Calculated properties

Zn2SiGeSe6 in R3 | r2SCAN+rVV10 (remark: doubtful: it includes the strain energy of another functional's geometry) | formation energy per atom: -0.38 eV atom⁻¹
LuCoSi in P4/nmm | LDA (remark: doubtful: it includes the strain energy of another functional's geometry) | formation energy per atom: -0.83 eV atom⁻¹